Calculated properties

crystal & space group & case & method & remark & result & expt. \\
\hline
BaBiGePt$_{2}$ & P2$_{1}$/m, No. 11 & (100) surface, 9.5 Å slab & HISS & - & DOS near E$_{F}$ (about ±0.2 eV) 0.383 states/eV per atom & - \\
C$_{2}$GaNiV$_{4}$ & P$\bar{6}$m2, No. 187 & Sn$_{\mathrm{Ga}}$ center, 1-in-4 replacement & r²SCAN & - & substitution energy E$_{sub}$ 0.91 eV & - \\
Bi$_{2}$Se$_{2}$Te & R3m, No. 160 & - & r²SCAN+D3(BJ) & - & enthalpy of formation -0.39 eV/atom & Bi2Se2Te (R-3m): formation enthalpy = -0.265 eV/atom \\
BrCa$_{4}$ClH$_{6}$ & C2/m, No. 12 & - & r²SCAN & - & density 2.678 g cm⁻³; nearest-neighbor distance averaged over all atoms 2.409 Å; a-axis lattice constant 15.02 Å; length of lattice vector b 3.870 Å; unit-cell edge length c 6.717 Å; angle between the a and c axes of the conventional cell 116.5 deg & - \\
CaFeNiSi$_{2}$ & I$\bar{4}$m2, No. 119 & (100) surface, 5.8 Å slab & PBEsol & - & total magnetic moment per atom 0.23 μB per atom & - \\
PSe$_{2}$Y$_{3}$ & - & (10$\bar{1}$0)-cut slab, thickness ≈ 14 Å, indexed as {211} in the underlying cubic cell, In substituted for the outermost Y & r²SCAN & - & WF 4.16 eV & - \\
Pb$_{4}$S$_{2}$SeSn$_{2}$Te$_{3}$ & Amm2, No. 38 & - & MACE-MPA-0 (machine-learned potential) & - & mean atomic volume 31.6 Å³/atom & - \\
Ba$_{4}$InO & I4$_{1}$/a, No. 88 & (001) surface, 18.0 Å slab & vdW-DF & - & DOS near E$_{F}$ (about ±0.2 eV) 0.998 states/eV per atom & - \\
α-AgAlO$_{2}$ & - & Co$_{\mathrm{Ag}}$ center, 1-in-7 replacement & r²SCAN & - & a-axis lattice constant 2.876 Å; unit-cell edge length c 18.21 Å; ⟨d$_{NN}$⟩ (dopant site, 2-fold coordination) 1.901 Å; relative change in mean atomic volume -1.156 % & - \\
Mo3Ti2S5Se5 & Cm & - & r²SCAN & doubtful: it includes the strain energy of another functional's geometry & enthalpy of formation -0.94 eV/atom & - \\
Ta$_{5}$W$_{3}$ & P4/mmm, No. 123 & Zr$_{\mathrm{Ta}}$ center (site 3 of 3), 1-in-20 replacement & PBEsol & - & DOS near E$_{F}$ (about ±0.4 eV) 0.927 states/eV per atom & - \\
NiS$_{3}$SnTi & P2$_{1}$/m, No. 11 & - & LDA & doubtful: it includes the strain energy of another functional's geometry & enthalpy of formation -0.94 eV/atom & - \\
GeMgSr & Pnma, No. 62 & (100) surface, 7.8 Å slab & PBEsol & - & electron affinity 2.76 eV & - \\
HfSe$_{2}$TaTe$_{2}$ & Cm, No. 8 & - & r²SCAN+D3(BJ) & - & DOS near E$_{F}$ (about ±0.2 eV) 0.434 states/eV per atom & - \\
NaMoF6 & Fm-3m & (001) surface, 4.2 Å film & r²SCAN & - & maximum spin magnetic moment on a single atom 0.592 μ_B & - \\
Bi2Si3O9 & P63/m & Ag substituting for Bi, 1 in 4 & PBEsol+SOC & - & net spin magnetic moment per cell 1.991 μ_B; maximum spin magnetic moment on a single atom 0.634 μ_B; largest orbital moment magnitude on any atom 0.134 μ_B & - \\